Calculations on substitutional Mo on the vanadium site (Mo_V) (site 2 of 3) in IrV₇ (space group I4/mmm) (sublattice concentration 1/28) with mBEEF (remark: doubtful: it includes the strain energy of another functional's geometry) yield a substitution energy of -0.16 eV. Calculations on substitutional Re on the Ca site (Re_Ca) in Ca₂O₇Ta₂ (space group Fd3̄m) (sublattice concentration 1/8) with r2SCAN yield a substitution energy of 8.39 eV. Calculations on Bi substituting for Te (site 2 of 5) in Ga3AlSeTe5 (space group Cm) (1 in 15) with LDA (remark: doubtful: it includes the strain energy of another functional's geometry) yield a substitution energy of 0.94 eV. Calculations on substitutional Sr on the U site (Sr_U) in Al₂U (space group Fd3̄m) (sublattice concentration 1/8) with MACE-MPA-0 (machine-learned potential) yield a substitution energy of 0.42 eV. With HSE06, we obtain for substitutional Be on the Ni site (Be_Ni) (14-fold site) in GeNi₂ (space group P6₃/mmc) (sublattice concentration 1/24) a substitution energy of -0.14 eV. With HSE06, we obtain for P substituting for Zn in chalcopyrite ZnGeAs2 (space group I-42d) (1 in 16) (remark: doubtful: it includes the strain energy of another functional's geometry) a substitution energy of 3.56 eV. Calculations on Sn substituting for Si (6-fold site) in Ni3Si4 (space group R-3m) (1 in 16) with r²SCAN+rVV10 yield a substitution energy of 0.33 eV. With r²SCAN+rVV10+SOC, we obtain for substitutional Ti on the Ta site (Ti_Ta) in Mo₂Ta₂W₃ (space group C2/m) (sublattice concentration 1/8) a substitution energy of 0.22 eV. With BEEF-vdW, we obtain for substitutional Bi on the S site (Bi_S) (site 5 of 6) in HgS₆Zn₅ (space group P3m1) (sublattice concentration 1/24) (remark: doubtful: it includes the strain energy of another functional's geometry) a substitution energy of 3.47 eV. Calculations on substitutional Fe on the Ir site (Fe_Ir) (site 1 of 2) in B₄Ir₃Rh₃Sc₂ (space group P2/m) (sublattice concentration 1/6) with HSE06 yield a substitution energy of 1.33 eV. Calculations on substitutional P on the As site (P_As) in chalcopyrite As₂SnZn (sublattice concentration 1/16) with PET-OMAD-S (machine-learned potential) yield a substitution energy of -0.04 eV. With TM, we obtain for substitutional Bi on the Sn site (Bi_Sn) in Hf₆MnSn₂ (space group P6̄2m) (sublattice concentration 1/6) (remark: doubtful: it includes the strain energy of another functional's geometry) a substitution energy of 0.67 eV.